Computed values

When the F_O–Y_Zr center in baddeleyite (ZrO2) (charge +1, spin 1/2, on the O site with 3 Zr at a mean 2.09 Å, about C1 symmetry, nucleus: Zr with 7 O at 2.05 to 2.28 Å, 2.18 Å from the atom with the most spin) is calculated with DD-PBE0 on HSE06 geometries, the quadrupole interaction constant eQV_zz/h for zirconium-91 is 19.8 MHz and the integrated spin magnetization in the atom's Voronoi volume is -0.014 electrons.
We ran hybrid DFT (HSE06) on the F_O–F_O center in HfZrO4 (space group Pc, monoclinic) (polar orthorhombic phase, Hf and Zr in alternate (001) planes, charge +1, spin 1/2, on the O site with 1 Hf and 2 Zr at a mean 2.11 Å and the O site with 2 Hf and 1 Zr at a mean 2.11 Å, about C1 symmetry, nucleus: Zr with 5 O at 2.13 to 2.22 Å and 2 F at 2.18 to 2.33 Å, with the most spin) (remark: not checked against measurements; this charge is never the stable one; the sign means little, as η is near 1) and found that its quadrupole interaction constant eQV_zz/h for zirconium-91 is 48.3 MHz and its η_Q is 0.97.